Computed values

fcc rhodium (100) surface with 7.8 carbon atoms per square nanometer, deposited at random sites and annealed, configurational average (2 samples), supercell area A = 116 Å² | r2SCAN meta-GGA | d_Rh-C (mean, added atom–substrate bonds): 2.04 Å